Crystal, Space group, System, Method, Result
Cs2TlI3, Immm, -, CAM-B3LYP, computed band gap 6.91 eV
β-MgMoO4, C2/m, +3% uniaxial strain along [100], r2SCAN meta-GGA, "energy relative to the unstrained cell 3.931 meV/atom; uniaxial stress, positive in tension 3.321 GPa"